DFT results

When rhombohedral LiSnBr3(01-12) surface (space group R3c, no. 161) is calculated with r²SCAN+rVV10, the surface energy is 0.2 J/m².
When monoclinic TlDy6S4(131) surface (space group C2/m, no. 12) is calculated with DFT (r2SCAN) (remark: on (131), next to Dy), the barrier to splitting adsorbed NH3 in r2SCAN is 0.82 eV, the transition-state energy for splitting NH3 in r2SCAN is -0.148 eV and the energy of NH3's fragments side by side in r2SCAN is -2.53 eV.
When monoclinic ordered Mg0.5Hg0.5F2 (space group P2_1/c, no. 14) is calculated with r²SCAN+rVV10, the net magnetic moment is 0.0 μB per atom.
We ran DFT (r2SCAN) on PrRh2Si2 (space group I4/mmm) and found that its bulk modulus is 145 GPa.
When Al at an interstitial site in orthorhombic Ca2NiPtP2 (space group Pmc2_1, no. 26) is calculated with DFT (r2SCAN), the binding energy of one added Al atom is -1.26 eV, the voltage for one added Al atom is -0.42 V, the volume that one added Al atom takes up is 8.4 Å³ and the change of the cell's net moment with one Al atom added is 0.00 μB.
When monoclinic C6H6O8N4F4(100) surface (space group P2_1/c, no. 14) is calculated with r²SCAN+rVV10, the ionization potential is 7.6 eV.
We ran r²SCAN+rVV10 on Cs2AgSbCl6 double perovskite(111) surface (space group Fm-3m, no. 225) and found that its surface energy is 0.3 J/m².
When rhombohedral Ho2AuZn16(0001) surface (space group R3m, no. 160) is calculated with DFT (r2SCAN), the surface energy is 1.1 J/m².
When cubic V3Mn4Al(310) surface (space group Im-3m, no. 229) is calculated with DFT (r2SCAN), the surface energy is 2.3 J/m².
We ran DFT (r2SCAN) on tetragonal VCo2Ni (space group P4/mmm, no. 123) and found that its formation energy is -0.1 eV per atom.
We ran DFT (r2SCAN) on orthorhombic Sc3GeS2(103) surface (space group Immm, no. 71) (remark: on (103), next to Ge and Sc) and found that its barrier to splitting adsorbed H2 in r2SCAN is 0.84 eV, its barrier to splitting gaseous H2 in r2SCAN is 0.618 eV, its energy of H2's fragments side by side in r2SCAN is 0.62 eV and its transition-state energy for splitting H2 in r2SCAN is 0.62 eV.
We ran r²SCANh on Zn8Ti6GeOsN16 (space group P1) (no spin) and found that its formation energy is -0.8 eV per atom.